{"formula": "V_O + N near the interface of a-Al₂O₃ on a-InGaZnO₄", "case": "within non-crystalline InGaZnO₄, 0.7 Å from interface no. 2", "xc": "HISS", "remark": "one site in one model; a lower structure may be missing; includes a wider rearrangement of the stack; an unsure charge correction; not checked against measurements", "Eb(N) at constant q = +2 (vs. free N atom, Eb > 0 means bound) [eV]": 1.60, "energy required to remove the N atom to a free atom, with the Fermi level at the VBM of amorphous InGaZnO₄ [eV]": 3.68}
{"formula": "V_O + N near the interface of a-SiO₂ on a-InGaZnO₄", "case": "within non-crystalline SiO₂, 0.3 Å from interface no. 1", "xc": "HSE06", "remark": "one site in one model; a nearby site is lower; a lower state of another sort isn't counted; includes a wider rearrangement of the stack; not checked against measurements", "Eb(N) at constant q = +2 (vs. free N atom, Eb > 0 means bound) [eV]": 2.95, "binding energy of N relative to a free N atom (positive if bound), Fermi level at midgap of amorphous InGaZnO₄ [eV]": 3.66, "N binding energy with EF at the conduction band edge of a-InGaZnO₄ (free-atom reference, positive = bound) [eV]": 5.30}